DFT results

[DFT-LDA] IrNiCu2Ag3 [Cm] (remark: doubtful: it includes the strain energy of another functional's geometry): formation energy from the elements = 0.3 eV atom⁻¹
[GAM] Mo2C (molybdenum hemicarbide) [Pnma]: formation energy from the elements = 0.2 eV atom⁻¹; vs measured: Mo2C (phase not stated): formation enthalpy -10.9 kcal/mol (298 K)
[optPBE-vdW] PtRh3Al [Imm2]: formation energy from the elements = -0.4 eV atom⁻¹
[HSE06 hybrid DFT] Zr3Si5C6Ge2 [P3m1] (remark: doubtful: it includes the strain energy of another functional's geometry): formation energy from the elements = 0.0 eV atom⁻¹
[r2SCAN meta-GGA] Sc2FeAg [P4/mmm] (remark: doubtful: it includes the strain energy of another functional's geometry): formation energy from the elements = -0.1 eV atom⁻¹
[PET-OMAD-S (machine-learned potential)] YRu2Zn3 [P6/mmm]: formation energy from the elements = -0.2 eV atom⁻¹
[PET-OMAD-S (machine-learned potential)] HfZr3Ti3Tl [P3m1]: formation energy from the elements = 0.0 eV atom⁻¹
[WC] B2NP [Pmn21]: formation energy from the elements = -0.4 eV atom⁻¹
[SevenNet-l3i5 (machine-learned potential)] Ti3Fe4Sn [P4/mmm]: formation energy from the elements = -0.4 eV atom⁻¹
[HSE06 hybrid DFT] PtIrCu2Al6 [P3m1] (remark: doubtful: it includes the strain energy of another functional's geometry): formation energy from the elements = -0.7 eV atom⁻¹
[DFT-LDA] Si2CN4 [Aea2] (remark: doubtful: it includes the strain energy of another functional's geometry): formation energy from the elements = -1.0 eV atom⁻¹
[r2SCAN meta-GGA] Ti4Ru3 [R-3]: formation energy from the elements = -0.7 eV atom⁻¹
[r2SCAN meta-GGA] BeHg3Se3Te [Amm2]: formation energy from the elements = -0.3 eV atom⁻¹
[DFT (PBEsol)] Na4SeO5 [I4]: formation energy from the elements = -1.4 eV atom⁻¹
[PET-MAD-S 1.6 (machine-learned potential)] MgZn2WN4 [I-42m]: formation energy from the elements = -0.7 eV atom⁻¹
[r2SCAN meta-GGA] Sc2LiCu2 [I4/mmm]: formation energy from the elements = -0.1 eV atom⁻¹
[HSE06 hybrid DFT] Ir2CoNiSi2 [P3m1] (remark: doubtful: it includes the strain energy of another functional's geometry): formation energy from the elements = -0.4 eV atom⁻¹
[SCAN+rVV10] ordered HgSe0.5Te0.5 [C2] (remark: doubtful: it includes the strain energy of another functional's geometry): formation energy from the elements = -0.1 eV atom⁻¹
[r2SCAN-L] Ti6CoS2 [P-62m] (remark: doubtful: it includes the strain energy of another functional's geometry): formation energy from the elements = -0.8 eV atom⁻¹
[DFT-LDA] LiNbF6 (lithium hexafluoroniobate) [R-3] (remark: doubtful: it includes the strain energy of another functional's geometry): formation energy from the elements = -3.4 eV atom⁻¹
[r2SCAN meta-GGA] Eu2In6Cd [P-3m1]: formation energy from the elements = -0.4 eV atom⁻¹
[HSE06 hybrid DFT] RbCd4Bi3 [P4/mmm] (remark: doubtful: it includes the strain energy of another functional's geometry): formation energy from the elements = -0.2 eV atom⁻¹
[r2SCAN meta-GGA] In2Al5P4As3 [R3m]: formation energy from the elements = -0.6 eV atom⁻¹
[r2SCAN meta-GGA] SnHfGe2 [Pmc21]: formation energy from the elements = 0.1 eV atom⁻¹